Computed values

Formula  Space group  Case  Theory  Remark  E − E(Cmc21 order, 56% unlike pairs) [meV per atom]
MgZn2O3  Cmc21  Cmc21 order with 33% unlike pairs  RPBE  doubtful: it includes the strain energy of another functional's geometry  2.874